Computed values

Task: estimate the r2SCAN+rVV10 result for C12H16CdN2O10 in P-1.
Answer: energy separation ΔE to the next valence band 0.20 eV